Simulation summary

DFT-LDA run on magnesium ruthenium hydride Mg₂RuH₆ (space group Fm-3m, no. 225) finished: average electron effective mass = 0.68 mₑ
GGA-PBEsol run on magnesium tungsten nitride MgWN₂ (space group P6₃/mmc, no. 194), (0001) biaxial strain, ε = +1% finished: calculated smallest valence-to-conduction band gap at the same k-point = 1.659 eV
mBEEF run on ZrPtSe₂Te₂ (space group Cm, no. 8) finished: density of states within about 0.2 eV of the Fermi energy = 0.138 states/eV per atom
r2SCAN+D4 run on C₁₄H₁₂N₂O₄ (space group P-1, no. 2) (remark: doubtful) finished: orientationally averaged effective hole mass (harmonic average) = 4.008 mₑ
HSE run on NiCuSn (space group Imma), at 4.5 GPa finished: density of states within about 0.2 eV of the Fermi energy = 0.327 states/eV per atom
GGA-PBEsol run on intermetallic Ir₂Cu₂Al₃ (space group I4mm, no. 107) finished: volume = 13.0 Å³/atom
r²SCAN run on intermetallic ZrCoZn₅ (space group P4/mmm, no. 123) finished: formation energy per atom = -0.12 eV/atom
HSE run on ordered GaP₀.₈Sb₀.₂ (space group R3m, no. 160), at the lattice parameters of Al₅P₄Sb finished: calculated band gap = 0.59 eV
rVV10 run on C₂H₆Cl₂SO (space group P2₁, no. 4) finished: volume = 12.6 Å³/atom
PBEsol+DMFT run on B2 RuAl, strained +3% in shear between [001] and [110] finished: largest persistent d-electron local moment in the paramagnet = 0.145 μB, highest instantaneous on-site magnetic moment of the d electrons = 1.407 μB, m*/m_band = 1.208
GGA-PBEsol run on indium cobalt nickel selenide InCo₄NiSe₈ (space group F-43m, no. 216) finished: formation energy per atom = -0.33 eV/atom
r²SCAN run on zirconium ruthenium silicide ZrRuSi (space group Pnma, no. 62), uniaxial [001] strain of +2.4% finished: a = 6.462 Å, b = 4.044 Å, c = 7.435 Å, mass per unit volume = 7.533 g/cm^3, mean NN distance = 2.562 Å, minimum distance from Ru to its nearest neighbors = 2.434 Å
GFN1-xTB (tight binding) run on titanium nickel sulfide Ti₃NiS₆ (space group R-3, no. 148), uniaxial [1-100] strain of +1.5% (remark: doubtful: it relaxed to a cell whose proportions differ from the given one's by over 8%) finished: density of states within about 0.2 eV of the Fermi energy = 2.116 states/eV per atom, strain energy E_s = 1.167 meV/atom, uniaxial stress σ (positive in tension) = 1.177 GPa
GGA-PBEsol run on titanium carbide Ti₆C (space group P-31m, no. 162) finished: formation energy per atom = -0.24 eV/atom
GFN1-xTB (tight binding) run on Pb₄CdSe₃Te₂ (space group R-3m, no. 166) finished: volume = 27.4 Å³/atom
GGA-PBEsol run on Al4P3Bi (space group I-42m), on the lattice of Ga4P3Bi finished: Hill shear modulus = 38.61 GPa, VRH-averaged elastic modulus E = 99.34 GPa, second-order elastic constant C11 = 112.7 GPa, second-order elastic constant C12 = 59.97 GPa, second-order elastic constant C13 = 60.44 GPa
HSEsol run on LuCl3 (space group P63/m), on the lattice of LuBr3 finished: calculated smallest valence-to-conduction band gap at the same k-point = 5.394 eV
r2SCAN+D3(BJ) run on Hf2ReS5Te (space group Cm) finished: ⟨d⟩ from the Re site to its 6 NNs = 2.535 Å
SevenNet-l3i5 (machine-learned potential) run on PdAu6In2 (space group C2/m) (remark: without LO-TO splitting) finished: ω_max(Γ) = 126 1/cm
GGA-PBEsol run on Na2UO4 (space group Pbam), +4.5% shear strain between [100] and [010] finished: strain energy E_s = 2.408 meV/atom, shear stress σ_s = 1.237 GPa
WC run on HfSiO₄ (space group Cmmm, no. 65), at the lattice parameters of TiSiO₄ finished: calculated band gap = 1.62 eV; vs measured: unstrained HfSiO4 (amorphous): band gap = 6.0 eV
PBEsol+DMFT run on intermetallic Rh₄AgCu (space group Amm2, no. 38), at the lattice parameters of Co₄AgCu finished: largest persistent d-electron local moment in the paramagnet = 0.178 μB, highest instantaneous on-site magnetic moment of the d electrons = 1.260 μB, m*/m_band = 1.225
r²SCAN run on lithium oxide Li₂O (space group P4₂/mnm, no. 136) finished: orientationally averaged effective hole mass (harmonic average) = 1.691 mₑ
PET-OMat-S (machine-learned potential) run on intermetallic Co₂MnGa (space group P4/mmm, no. 123), P4/mmm ordering, 67% unlike pairs finished: volume = 11.7 Å³/atom
MS-B86bl run on intermetallic CrMn₂Pd (space group Fm-3m, no. 225) finished: magnetic moment per atom = 3.14 μB/atom
r²SCAN run on yttrium hafnium oxide Y₃HfO (space group Pm-3m, no. 221) finished: volume = 22.5 Å³/atom
GGA-PBEsol run on thallium gallium telluride TlGaTe₂ (space group Ama2, no. 40) finished: formation energy per atom = -0.20 eV/atom
SevenNet-l3i5 (machine-learned potential) run on Ba₂Cu₂NiO₂Se₂ (space group I4/mmm, no. 139) finished: B_0 = 65 GPa
MACE-MPA-0 (machine-learned potential) run on intermetallic Zr₆IrCo (space group I4/mmm, no. 139) (remark: without LO-TO splitting) finished: ω_max(Γ) = 173 1/cm
HSE run on Mg₇S₅Se₂ (space group R-3m, no. 166), (0001) biaxial strain, ε = -1.6% finished: lattice strain perpendicular to the (0001) planes = 0.861 %
TASK run on lead copper tungsten oxide Pb₂CuWO₆ (space group Fm-3m, no. 225) finished: density of states within about 0.2 eV of the Fermi energy = 0.204 states/eV per atom, electron spin polarization in an energy window around E_F = -100 %, maximum atom-resolved spin moment = 0.700 μB
rev-vdW-DF2 run on VCdI4 (space group C2/m) (remark: doubtful: the gap is so narrow that the bands may be inverted) finished: orientationally averaged effective hole mass (harmonic average) = 1.768 mₑ